compound & system & theory & remark & electronic energy of TS3 (H transfer) relative to the separated reactants [kJ mol⁻¹] \\
\hline
aqueous scission of the silicon–oxygen bond in SiF$_{3}$-OSi(OH)$_{3}$ (a molecular model for SiO$_{2}$) by H$_{3}$PO$_{4}$ in the presence of H$_{3}$O⁺ & associative route in 1 M pre-associated etchant with 3 extra explicit solvent waters & ωB97M-V/SMD//B3LYP-D4 & this method missed its lab check; a structure keeps a stray imaginary mode; the vibrations don't confirm a saddle & -39.4 \\